r²SCAN+rVV10 predicts that Nd$_2$BiO$_2$(10$\bar{1}$0) (P$\bar{3}$m1) has a surface formation energy of 1.1 J/m2.